PBEsol on r2SCAN+rVV10 geometries gives a free-standing (001) film of 7 cation layers cut from rutile (P42/mnm) TiO2 (bare) (remark: not checked against measurements; these methods wrongly put other TiO2 phases below rutile) an energy above the bulk P42/mnm rutile phase of 582.1 meV per cation.